{"formula": "Al3NP2", "sg": "P3m1", "case": "-3% equibiaxial strain in (0001)", "xc": "r2SCAN", "volume [Å³/atom]": 16.1}
{"formula": "ordered Ge0.5Si0.5O2", "sg": "P-42_1m", "xc": "LDA", "computed band gap [eV]": 2.93}
{"formula": "InGa2P3", "sg": "P3m1", "case": "-3.6% equibiaxial strain in (11-20)", "xc": "HSE06@PBE", "computed band gap [eV]": 1.45}
{"formula": "ordered Sn0.25Si0.25Ge0.5", "sg": "Cm", "case": "-1% equibiaxial strain in (100)", "xc": "PET-OMAD-S (machine-learned potential)", "energy relative to the unstrained cell [meV/atom]": 1.821, "mean in-plane stress, positive in tension [GPa]": -1.201}
{"formula": "KH2PO3S", "sg": "Cm", "case": "+2% equibiaxial strain in (100)", "xc": "rSCAN", "computed smallest direct gap [eV]": 5.247}
{"formula": "W2Mo", "sg": "P-3m1", "xc": "PBE", "density of states within about 0.2 eV of the Fermi level [states/eV per atom]": 0.509, "mean Fermi velocity [10⁵ m/s]": 7.560}
{"formula": "zincblende InP", "xc": "PBEsol", "hole mass (harmonic mean over directions) [m_e]": 0.112, "measured": "hole mass = 0.4 m_e (averaged)"}
{"formula": "Cr2MnSbO6", "sg": "R3", "xc": "PBE+U", "net moment [μB/atom]": 1.00}